| Formula | Case | Method | Remark | Result |
|---|---|---|---|---|
| H-terminated Si0.5Ge0.5(100)-(2×1) with one H per dimer atom | reaction Si-H* + ZrCl4 → Si-ZrCl3* + HCl (ligand exchange on a hydrogen-ended surface), 1.22 nm² cell | rev-vdW-DF2//r2SCAN+rVV10 | not checked against measurements; one random arrangement of the alloy | activation barrier (from the adsorbed state) 1.56 eV; transition-state energy (relative to the separated reactants) 1.11 eV; reverse barrier (from the adsorbed products) 0.19 eV; overall barrier (largest rise from any state to a later one, desorption included) 1.74 eV |
| C2H4 on the (0001) surface of ruthenium | - | r2SCAN+rVV10//rev-vdW-DF2 | the same calculation in rev-vdW-DF2 missed its lab check | adsorption energy (negative if bound) -1.72 eV; formation energy (against CH4(g) and H2(g)) 0.89 eV |
| methylated amorphous SiO2 (a model of SiOCH), with 2.8 Si-CH3 and 1.4 OH per nm², carrying the product of O-H* + MoOCl4 → O-MoOCl3* + HCl | H2 adsorbed, 1.45 nm² cell, gas at 10 Pa | transition-state theory on HSE06-D3(BJ)//r2SCAN+rVV10 | not checked against measurements; one patch of a glass that a learned potential made; the reference surface relaxed to a lower form; the slab may have a lower form | log10 of the equilibrium fractional coverage by the intact molecule, ignoring reactions (250 °C) -7.1 |
| fragmentation of gaseous CF3SO3H into SO2(OH) and CF3⁻ upon electron capture | parent molecule: trifluoromethanesulfonic acid | ωB97M-V//ωB97X-D3(BJ) | not checked against measurements | thermochemical threshold energy at 0 K 1.10 eV |
| hydroxylated m-HfO2(-111) with terminal and bridging OH coverages of 2.3 and 2.3 nm⁻² | Hf atom (bonded to 4 N, and to 2 O of the surface) of intact adsorbed Hf(NMe2)4, coverage 0.76 per nm² | r2SCAN+rVV10 | at best metastable, as a reacted form is lower | shortest bond length Hf-N 2.06 Å; longest bond length Hf-N 2.33 Å; shortest bond length Hf-O (to the surface) 2.14 Å; longest bond length Hf-O (to the surface) 2.25 Å; height above the adsorbate-free surface's top heavy atom 1.1 Å |
| formation of the CO⁺/Mo(NH3)⁻ ion pair in electron collisions with free Mo(CO)(NH3) molecules | - | CCSD(T)//ωB97X-D3(BJ) | not checked against measurements | thermochemical threshold energy at 0 K 14.81 eV |
| the aqueous cleavage of the Si-N bond of Si(NHSiH3)3-NH2 (a cluster model of silicon nitride) by OH⁻ with N(CH3)4⁺ | 3 further explicit waters, etchant at 1 mol/L, its parts already together, associative path | ωB97M-V/SMD//B3LYP-D4 | this method missed its lab check | Gibbs energy of the product complex relative to the separated reactants (25 °C) -59.7 kJ/mol |
| surface reaction AlI3_ads → AlI2_ads + I_ads on single-crystal Mo(110) | - | RPBE//rev-vdW-DF2 | the barrier may be too low, as DFT didn't follow the whole path; it probably has a faster way to split; no saddle, as the path falls straight to the products; a reactant or product has no intact minimum | energy of the proposed path's top relative to the gas-phase reactant -2.53 eV |